Formula & Theory & Result \\
\hline
system with formula CH2BrI & VASP (PBE-MBD) & crystal lattice energy 46.5 kJ/mol \\
system with formula SiHF(CN)2 & our DFT code (PBE-D3) & crystal lattice energy 145 kJ/mol; molar volume V/n 54.5 cm³/mol; D_calc 1.84 g/cm³ \\
system with formula Ge(CH3)4 & our DFT code (PBE-D3) & crystal lattice energy 49.0 kJ/mol; D_calc 1.35 g/cm³ \\
system with formula CBrI(CH3)(CN) & r²SCAN-D4 & crystal lattice energy 65.4 kJ/mol; molar volume V/n 93.9 cm³/mol \\
system with formula CHFBrI & Quantum ESPRESSO (B86bPBE-XDM) & crystal lattice energy 49.0 kJ/mol; molar volume V/n 65.5 cm³/mol; D_calc 3.64 g/cm³ \\
system with formula GeFBrI(CH3) & VASP (PBE-MBD) & crystal lattice energy 58.0 kJ/mol \\
system with formula GeH3Br & VASP (PBE-MBD) & crystal lattice energy 43.1 kJ/mol; molar volume V/n 52.3 cm³/mol; D_calc 2.97 g/cm³ \\
system with formula CHFClI & our DFT code (rVV10) & crystal lattice energy 64.1 kJ/mol; molar volume V/n 61.0 cm³/mol; D_calc 3.18 g/cm³ \\
system with formula GeH3I & VASP (vdW-DF2) & crystal lattice energy 54.0 kJ/mol; molar volume V/n 65.6 cm³/mol; D_calc 3.09 g/cm³ \\
system with formula CBr2(CH3)(CN) & our DFT code (PBE-D3) & crystal lattice energy 65.4 kJ/mol; molar volume V/n 86.9 cm³/mol \\
system with formula CHI3 & r²SCAN-D4 & crystal lattice energy 75.4 kJ/mol; molar volume V/n 89.7 cm³/mol \\
SiF2Cl2 & our DFT code (PBE-D3) & crystal lattice energy 37.2 kJ/mol; molar volume V/n 68.3 cm³/mol; D_calc 2.00 g/cm³ \\
CF(CH3)2(CN) & Quantum ESPRESSO (B86bPBE-XDM) & crystal lattice energy 54.8 kJ/mol; molar volume V/n 73.1 cm³/mol \\
system with formula CH2Cl2 & Quantum ESPRESSO (B86bPBE-XDM) & crystal lattice energy 39.5 kJ/mol; D_calc 1.76 g/cm³ \\
system with formula SiH2BrI & r²SCAN-D4 & crystal lattice energy 49.4 kJ/mol; molar volume V/n 72.6 cm³/mol \\